Computed values

We ran PET-OMat-S (machine-learned potential) on Ni₅InSn₂ (space group Cmmm) and found that its ΔE_mix vs. Cmmm Ni₅In₃ and Cmmm Ni₅Sn₃ is -0.128 meV per atom.
When Ni5In2Sn (space group Cmmm) is calculated with HSE03 (remark: doubtful: it includes the strain energy of another functional's geometry), the ΔE_mix vs. Cmmm Ni₅In₃ and Cmmm Ni₅Sn₃ is -11.38 meV per atom.